At the HSE06 hybrid DFT level, Cr on Ga's site in wurtzite GaN in P63mc (charge 0, spin 3/2, about C1 symmetry, nucleus: Ga with 4 N at 1.94 to 1.96 Å, 3.16 Å from the atom with the most spin) (remark: the isotropic part lacks core polarization) shows a ⁶⁹Ga A-tensor eigenvalue of least magnitude of 16.4 MHz, a middle principal value of A(⁶⁹Ga) by magnitude of 16.6 MHz and a gallium-69 hyperfine parameter along the principal axis of strongest coupling of 19.7 MHz.
At the HSE06 hybrid DFT level, a vacancy of Ga in β-Ga2O3 in C2/m (charge -1, spin 1, on the Ga site with 4 O at a mean 1.84 Å, about C2h symmetry, nucleus: Ga with 4 O at 1.82 to 1.86 Å, 4.28 Å from the atom with the most spin, mean of 2 alike) (remark: the isotropic part lacks core polarization) shows a ⁶⁹Ga A-tensor eigenvalue of least magnitude of -1.69 MHz, a middle principal value of A(⁶⁹Ga) by magnitude of -2.17 MHz and a gallium-69 hyperfine parameter along the principal axis of strongest coupling of -2.27 MHz.
According to HSE06 hybrid DFT, the (Vac_{Zn} + N_{O}) complex in InGaZnO4 in P2/m (Ga and Zn ordered in rows, charge -2, spin 1/2, on the O site with 2 Ga and 2 Zn at a mean 2.03 Å, about Cs symmetry, nucleus: Ga with 4 O at 1.89 to 2.05 Å and 1 N at 1.90 Å, 1.9 Å from the atom with the most spin, mean of 2 alike) (remark: the isotropic part lacks core polarization) has a ⁶⁹Ga A-tensor eigenvalue of least magnitude of -134 MHz, a middle principal value of A(⁶⁹Ga) by magnitude of -138 MHz and a gallium-69 hyperfine parameter along the principal axis of strongest coupling of -140 MHz.
At the HSE06 hybrid DFT level, the Ga_{In} defect in bixbyite In2O3 in Ia-3 (charge +1, spin 1/2, on the In site with 6 O at a mean 2.18 Å, about C1 symmetry, nucleus: Ga with 6 O at 1.97 to 2.13 Å, part of the defect, 2.13 Å from the atom with the most spin) (remark: the isotropic part lacks core polarization) shows a ⁶⁹Ga A-tensor eigenvalue of least magnitude of -44.2 MHz, a middle principal value of A(⁶⁹Ga) by magnitude of -45.5 MHz and a gallium-69 hyperfine parameter along the principal axis of strongest coupling of -46.9 MHz.